DFT results

Compound; System; Method; Remark; EFS relative to isolated neutral passivated site + H2S(g) [eV]
Si dangling bond (backed by one Ge, one O and one Si) near the interface of HfO2/SiO2 on Si0.75Ge0.25(001) strained to Si; 0.6 Å into the Si0.75Ge0.25 from interface 1, the upper (001) face of Si0.75Ge0.25 against SiO2, total charge 0, reaction: Si-H + H2S → Si-SH + H2; HSE; "one path at one site in one model; an end point may not be fully relaxed; the products have a lower arrangement; not checked against measurements"; 0.44